Q: What does r²SCAN ΔSCF on r²SCAN+rVV10 geometries give for a surface N atom (bonded to 2 H and Si, and to Hf of the adsorbate; donating an H bond to N; 0.1 Å above the adsorbate-free surface's top heavy atom; one of 2 alike) beside the adsorbed product of the step N-H* + N-HfCl3* → (N)2HfCl2* + HCl (earlier: HfCl4 binds at N-H and loses Cl as HCl) on β-Si3N4(0001) with 6.0 NH2 and 6.0 NH per nm² (coverage 0.67 per nm²) (remark: its lab check passed, but had no case like this; the product may have lower forms)?
A: The N 1s BE (vs. E_vac of the adsorbate-free surface, one-point calibration to experiment) is 402.60 eV, the XPS chemical shift of N 1s from the substrate component is 2.18 eV, the initial-state N 1s chemical shift referenced to the substrate signal is 1.49 eV and the relaxation contribution to the N 1s chemical shift with respect to the substrate peak is 0.69 eV.